With DFT (PBEsol), we obtain for ScZrNi4Al2 (space group P-6m2, #187) a compression modulus of 146 GPa.
Calculations on Ra2ZnWO6 (space group Fm-3m, #225) with DFT-LDA yield a compression modulus of 150 GPa.
With DFT (PBEsol), we obtain for MgV2S2O4 (space group C2/m) a compression modulus of 50 GPa.
With HSE06 hybrid DFT, we obtain for TiCuZnSn (space group Pmmm, #47) a compression modulus of 111 GPa.
Calculations on Ti2WB6 (space group R-3m) with DFT (PBEsol) yield a compression modulus of 297 GPa.
Calculations on Ti6Ga2C (space group P4/mmm, #123) with HSE06 hybrid DFT yield a compression modulus of 147 GPa.
With PET-OMat-S (machine-learned potential), we obtain for Nb3WMo6 (space group Amm2, #38) a compression modulus of 233 GPa.
With PET-OMat-S (machine-learned potential), we obtain for AgCdInS3 (space group Cm) a compression modulus of 51 GPa.
With DFT (PBEsol), we obtain for MgCuZn (space group Pm) a compression modulus of 77 GPa. In experiments on MgCuZn (phase not stated), the bulk modulus is 58 GPa.
Calculations on SeO2 (space group P212121) with PET-OMAD-S (machine-learned potential) yield a compression modulus of 17 GPa.
With SevenNet-l3i5 (machine-learned potential), we obtain for MnAg2 (space group P4/nmm, #129) (remark: not the ground state) a compression modulus of 77 GPa.
With MEAM (force field), we obtain for MnNi5 (space group Cmmm, #65) a compression modulus of 181 GPa.
With MACE-MPA-0 (machine-learned potential), we obtain for Sr6In2GaSi3 (space group C2) a compression modulus of 35 GPa.
With PET-OMAD-S (machine-learned potential), we obtain for Be2Hg4Se5Te (space group P3m1, #156) a compression modulus of 51 GPa.
With PET-OMAD-S+D3(BJ) (machine-learned potential), we obtain for Al4P3As (space group R3m) a compression modulus of 83 GPa.
With DFT (PBEsol), we obtain for AgGa2S3I (space group Cm, #8) a compression modulus of 40 GPa.
Calculations on TaNbV3 (space group Cm, #8) with PET-MAD-S 1.6 (machine-learned potential) yield a compression modulus of 148 GPa.
Calculations on La4SnPb3O4 (space group I4mm, #107) with DFT (PBEsol) yield a compression modulus of 63 GPa.
Calculations on Ti3V3C2N4 (space group P3m1, #156) with DFT (PBEsol) yield a compression modulus of 311 GPa.
With MACE-MPA-0 (machine-learned potential), we obtain for TaNiCo4 (space group F-43m, #216) a compression modulus of 253 GPa.
Calculations on Ga6N2P2BiSb (space group P1) with DFT (PBEsol) yield a compression modulus of 81 GPa.
Calculations on Ba2IrO3 (space group Immm) with DFT (PBEsol) yield a compression modulus of 112 GPa.
Calculations on LiInS2 (space group Pmn21, #31) with DFT (PBEsol) yield a compression modulus of 35 GPa.
With PET-OMAD-S+D3(BJ) (machine-learned potential), we obtain for Na6Al2As3P (space group Cm, #8) (remark: doubtful: it relaxed to a cell whose proportions differ from the given one's by over 8%) a compression modulus of 28 GPa.